DFT results

Cu/Cu(111), single adatom at an A-type step with alternating Cu and Ru edge atoms was studied in RPBE (remark: the same calculation in r2SCAN+rVV10 missed its lab check on barriers; the added element's arrangement is assumed), where its energy barrier for adatom hops across the upper terrace equals 0.087 eV, its E_a for hopping along the step foot equals 0.392 eV, its interlayer hopping barrier E_a, upper step edge → lower terrace equals 0.301 eV, its Ehrlich–Schwöbel barrier via hopping (saddle-point energy at the step minus that on the terrace) equals 0.052 eV, its descent saddle-point energy for the exchange mechanism, relative to the upper-edge adsorption site equals 0.156 eV and its E_ES (exchange), descent saddle relative to terrace saddle equals -0.093 eV.